Simulation summary

Crystal & Space group & Method & V/N [A^3/atom] \\
\hline
CdAlSbTe & #31 & r²SCAN+rVV10 & 31.6 \\
Hf₁₅Ti₇RuWO₄₈ & #35 & r2SCAN & 11.8 \\
Ni-Pd-Zn compound NiPd₅Zn₂ & #47 & r2SCAN & 14.0 \\
tantalum gold carbide Ta₃Au₂C₂ & #166 & r2SCAN & 14.1 \\